SrAgCu2Sb2 (space group P-3m1), (10-10) surface, 15.2 Å film
functional: HISS
remark: doubtful
WF: 4.70 eV

(100) BaMgO$_{2}$ surface (space group #129), 9.8 Å film
functional: DFT (PBEsol)
surface energy σ: 0.93 J/m2